Calculated properties

formula & space group & method & mean distance from In to its 6 nearest neighbours [Å] & mean distance from Ga to its 6 nearest neighbours [Å] \\
\hline
Sc$_3$InGa$_2$N$_6$ & C2, No. 5 & PBE & 2.305 & 2.207 \\